ScMoO4 (Pbcn) was studied in r²SCAN, where its frequency of the lowest Γ-point optical mode equals 98 1/cm. CrP3O9 (Cc) was studied in r²SCAN+U, where its frequency of the lowest Γ-point optical mode equals 85 1/cm.